When AlGa3N4 (Cm) (under +3% shear between [001] and [010]) is calculated with GLLB-SC, the calculated band-gap energy is 4.03 eV. When Al0.25Ga0.75N (alloy) is measured, the optical gap is 4.2 eV (film, nanostructure, 10 K, approximate absorption edge, waveguide layer in GaN quantum dot heterostructure, photoluminescence excitation).